HSE06 run on In2Al6AsPSb6 (Cm) finished: energy of mixing from InAl3AsSb3 and InAl3PSb3 in the Pm structure = 0.157 meV/atom
HSE06 run on RhTiP (P-62m), (10-10) face, 21.5 Å film finished: density of states within about 0.2 eV of the Fermi level = 0.404 states/eV per atom
PBEsol run on Bi2In2Ba2P (C2/m), (010) face, 4.3 Å film finished: surface energy = 0.6 J/m²
HSE06 run on Hf2MoN3 (P-6m2) finished: density of states within about 0.4 eV of the Fermi level = 0.385 states/eV per atom
PBEsol run on Ga3Pt2Rh10La6As9 (P2), far pair finished: density of states within about 0.4 eV of the Fermi level = 0.650 states/eV per atom
PBEsol run on CoIrFe4Si2 (P-4m2), aluminum incorporated on the silicon sublattice (Al_Si), 1 in 8 finished: substitution energy = 0.1 eV
PBEsol run on ordered Mg0.25Zn0.75S0.75Se0.25 (P3m1), (11-20) face, 9.7 Å film finished: surface energy = 0.5 J/m²
r2SCAN run on NbTi2Mg (P4/mmm), vanadium incorporated on the titanium sublattice, 1 in 16 finished: substitution energy = 0.3 eV
r2SCAN+SOC run on Pd2Ge3 (Pnma), (001) surface, 6.3 Å film finished: work function = 4.5 eV
LDA run on ordered Sc3PTe1.5S0.5 (P-1), selenium incorporated on the phosphorus sublattice (Se_P), 1 in 6 (remark: doubtful: it includes the strain energy of another functional's geometry) finished: substitution energy = -0.1 eV
PET-OMat-S (machine-learned potential) run on VNb4TaN6 (R3), neutral tantalum vacancy defect (Va_Ta), 48-atom cell, from the pure elements finished: formation energy = 1.9 eV
r2SCAN run on RuTa2 (P4/mmm), (110) face, 6.7 Å film finished: mean distance to the nearest neighbour = 2.692 Å, distance between the film's outermost nuclei = 4.632 Å, shortest distance between two atoms = 2.580 Å
HSE12s run on Al4CuRh3La2 (P-4m2), manganese incorporated on the rhodium sublattice (Mn_Rh) (4-fold site), 1 in 12 finished: density of states within about 0.4 eV of the Fermi level = 0.583 states/eV per atom, spin polarisation near the Fermi level = 2.02 %, net spin moment of the cell = 3.867 μB, largest spin moment on one atom = 4.432 μB
PBEsol run on HfY4CN4 (I4/m) finished: formation energy = -1.6 eV per atom
LDA run on ordered In0.75Ga0.25Se (P-6m2), phosphorus incorporated on the selenium sublattice (P_Se) (site 1 of 4), 1 in 24 (remark: doubtful: it includes the strain energy of another functional's geometry) finished: substitution energy = 1.3 eV
r2SCAN run on TaY4N5 (I4), (110) face, 21.1 Å film finished: work function = 2.6 eV
HISS run on KVCl6 (F-43m), (110) surface, 13.6 Å film finished: calculated band gap = 2.5 eV
HSE06 run on UYO4 (I41/amd), protactinium incorporated on the uranium sublattice (Pa_U), 1 in 4 finished: net spin moment of the cell = 3 μB, largest spin moment on one atom = 0.876 μB
r2SCAN run on AgYCaS3 (C2/m), bismuth incorporated on the sulfur sublattice (Bi_S) (next to 4 Ag and 2 Y), 1 in 18 finished: mean distance from the doped site to its 6 nearest neighbours = 2.968 Å, change in volume per atom = 1.225 %
LDA run on copper(III) fluoride (C2/m), 2D slab, 1 layer finished: net magnetic moment = 0.0 μB per atom
LDA run on Cu7SrO12 (Im-3), carbon incorporated on the oxygen sublattice (C_O), 1 in 24 finished: density of states within about 0.4 eV of the Fermi level = 0.672 states/eV per atom
TM run on Ga5Cu (I4/mcm), neutral gallium vacancy defect (Vac_Ga) (10-fold site), 24-atom cell (remark: doubtful) finished: density of states within about 0.4 eV of the Fermi level = 0.282 states/eV per atom
r2SCAN run on Ni2PdCo2 (R-3m) finished: lattice constant a = 2.559 Å, lattice constant c = 30.81 Å, density = 9.743 g/cm³, mean distance to the nearest neighbour = 2.472 Å, shortest distance between two atoms = 2.450 Å
HSE06 run on beryllium nitride, (10-10) slab, about 7 Å thick, with Mn for the outermost Be finished: largest spin moment on one atom = 3.758 μB
OFR2 run on GaAlPSb (P2/m), neutral Ga vacancy, 32-atom cell, from the pure elements (remark: doubtful: it includes the strain energy of another functional's geometry) finished: formation energy = 1.1 eV
HSE06+D3(BJ) run on ZnP2O4H4 (Pmma), neutral zinc vacancy defect (Vac_Zn), 44-atom cell finished: calculated widest gap near the Fermi level = 4.953 eV, calculated gap between filled and empty levels = 0.729 eV, net spin moment of the cell = 2 μB, largest spin moment on one atom = 0.483 μB
r2SCAN run on AlCuAg2 (P4mm), (110) face, 4.3 Å film finished: surface energy = 1.2 J/m²
HSEsol run on ZnHg2S3 (Cmc21), (010) face, 3.5 Å film finished: electron affinity = 3.9 eV
HSE06 run on YErNi6Si4 (P6/mmm) (remark: not the ground state; doubtful: the run may have ended in a false, metastable or unconverged electronic or spin state) finished: spin polarisation near the Fermi level = -26.61 %, largest spin moment on one atom = 2.536 μB
r2SCAN run on ZrTi2TaGe2 (P4mm) finished: bulk modulus = 154 GPa
HSE06 run on AlGa3In3Sb7 (Cm), neutral hydrogen in an interstitial position (H_i), 42-atom cell, from the pure elements finished: formation energy = 1.4 eV
MS2 run on Al5Ga (P-3m1), germanium incorporated on the gallium sublattice (Ge_Ga), 1 in 4 (remark: doubtful: it includes the strain energy of another functional's geometry) finished: substitution energy = 0.3 eV